First-principles data

At the r²SCAN level, IrCu3 (P2/c) shows a volume of 12.3 Å³/atom.
According to r²SCAN, La2W2O9 (Pbcn) has a theoretical density of 7.18 g cm⁻³, a signed distance to the hull of all other phases (positive above) of 106 meV/atom and an energy of cohesion of 6.73 eV atom⁻¹.